DFT results

Crystal  Symmetry  Theory  Net magnetic moment [μB per atom]
Ba4Zr4O11  P4/mmm  r²SCAN  0.00